formula	space group	theory	remark	E − E$_{ZB}$ [meV atom⁻¹]
BP	P-6m2	r2SCAN+rVV10	doubtful: it includes the strain energy of another functional's geometry	1461
wurtzite GaP	P63mc	PET-MAD-S 1.6 (machine-learned potential)	-	7.94